According to HSEsol+SOC, Ru3PtNiAl5 (P4mm) has a calculated bandgap energy of 0.0 eV.
According to PBEsol+U, A-type plutonium sesquioxide (remark: doubtful) has a DOS within ~0.2 eV of E_F of 0.778 states/eV per atom and a spin polarization near the Fermi level of 100 %.
According to hybrid DFT (HSE06), Ge2Ga2Te5 (P-3m1) has a DOS within ~0.2 eV of E_F of 0.257 states/eV per atom.
According to DFT-PBEsol, TlCdCrBr6 (P312) has a hole eff. mass (directional harmonic avg.) of 4.394 mₑ, a maximum spin magnetic moment on a single atom of 2.877 μ_B, a magnetocrystalline anisotropy energy (positive for an easy axis) of -0.004 meV per atom, a MAE density (easy axis if positive) of -0.021 MJ/m³ and a local orbital moment on the most magnetic species of 0.016 μ_B.
According to DFT (r2SCAN), Fe2CoPd9 (P4/mmm) (+2.25% shear, axes [001] and [100]) has a DOS within ~0.4 eV of E_F of 0.772 states/eV per atom, a spin polarization near the Fermi level of -49.99 % and a maximum spin magnetic moment on a single atom of 3.480 μ_B.
At the DFT (LDA) level, LiHfRhGe (F-43m) shows a heat of formation of -0.8 eV atom⁻¹.
At the mBEEF level, Ru4FeAl3 (P4/mmm) shows a DOS within ~0.4 eV of E_F of 0.580 states/eV per atom and a maximum spin magnetic moment on a single atom of 2.581 μ_B.
According to DFT (r2SCAN), SbGaN2 (P-3m1) has a crystal density of 6.647 g/cm^3, a mean NN distance of 2.211 Å, a unit-cell edge length a of 3.129 Å, a c lattice constant of 19.41 Å and a ⟨d_NN⟩ (Sb site, 6-fold coordination) of 2.503 Å.
According to DFT (r2SCAN), ordered Ta0.25Nb0.75N (Pmm2) has a DOS within ~0.4 eV of E_F of 0.186 states/eV per atom.
At the PET-OMat-S (machine-learned potential) level, ordered Ba0.5Ca0.5Cu4P2 (C2/m) (+1.5% biaxial strain in (100), no Poisson relaxation) shows a strain-induced change in total energy of 3.612 meV per atom and a mean biaxial stress (tension positive) of 2.270 GPa.
At the DFT (LDA) level, Mg2In4AlZnSn4 (I222) (-1.5% biaxial strain in the (010) plane, other dimensions held) (remark: doubtful) shows a DOS within ~0.4 eV of E_F of 0.366 states/eV per atom.
According to MS-B86bl, Ru5Rh3 (Im-3m) (in the Ru5Co3 lattice) has a DOS within ~0.2 eV of E_F of 1.382 states/eV per atom, a spin polarization near the Fermi level of -12.98 % and a maximum spin magnetic moment on a single atom of 1.045 μ_B.
At the SevenNet-l3i5 (machine-learned potential) level, Zr4Ti4Ag3Au (I4mm) shows a volume of 19 A^3/atom.
According to MACE-MPA-0 (machine-learned potential), CaGa (Pnma) has a G_Hill of 20.57 GPa, an isotropic Young's modulus in the Voigt–Reuss–Hill (VRH) scheme of 51.77 GPa, a Hill-averaged Poisson ratio of 0.259, a longitudinal acoustic velocity (polycrystalline average) of 4.312 km/s, a polycrystalline shear wave velocity of 2.460 km/s and a θ_D^el of 271.9 K.
At the PBEsol+DMFT level, BaMoAsO6 (P-31c) shows a largest long-lived d-shell local moment in the paramagnetic state of 0.785 μ_B and an instantaneous d-shell moment (maximum over sites) of 1.635 μ_B.
According to M05-2X, ordered MgPbS0.5Se1.5 (P3m1) has a calculated bandgap energy of 4.0 eV.